First-principles data

| Compound | Symmetry | Method | Density of states within about 0.2 eV of the Fermi energy [states/eV per atom] | Modulus of rigidity (Hill average) [GPa] | E_Hill [GPa] | Elastic constant C11 [GPa] | Elastic constant C12 [GPa] | Elastic constant C44 [GPa] |
|---|---|---|---|---|---|---|---|---|
| C4SiTa3 | P-43m | PBEsol | 0.545 | 69.23 | 188.0 | 290.2 | 185.1 | 83.23 |